Nb₂FeCa₂O₈ (C2/c) was studied in r2SCAN+U, where its electrons per atom (filled shells, Fe 3d) equals 6.1, its band centre from the valence band top (filled shells, Fe 3d) equals -3.34 eV, its electrons per atom (filled shells, Nb 4d) equals 2.5, its band centre from the valence band top (filled shells, Nb 4d) equals -4.98 eV, its electrons per atom (filled shells, O 2p) equals 5.0 and its band centre from the valence band top (filled shells, O 2p) equals -3.61 eV.

Within r2SCAN+rVV10, C₄H₁₂F₆N₁₀Si (P1̄) is found to have an electrons per atom (filled shells, H 1s) of 0.4, a band centre from the valence band top (filled shells, H 1s) of -8.47 eV, an electrons per atom (filled shells, F 2p) of 5.6 and a band centre from the valence band top (filled shells, F 2p) of -5.01 eV.

SrPdSn2Ge (I4mm) was studied in r2SCAN, where its electrons per atom (filled shells, Ge 4s) equals 1.6, its band centre from the Fermi level (filled shells, Ge 4s) equals -8.48 eV, its electrons per atom (filled shells, Ge 4p) equals 3.0 and its band centre from the Fermi level (filled shells, Ge 4p) equals -2.98 eV.

Within r2SCAN, Bi₂O₆Se (Ccce) is found to have an electrons per atom (filled shells, Bi 6s) of 1.8, a band centre from the valence band top (filled shells, Bi 6s) of -7.95 eV, an electrons per atom (filled shells, Bi 6p) of 1.2, a band centre from the valence band top (filled shells, Bi 6p) of -3.56 eV, an electrons per atom (filled shells, Se 4p) of 1.4 and a band centre from the valence band top (filled shells, Se 4p) of -5.99 eV.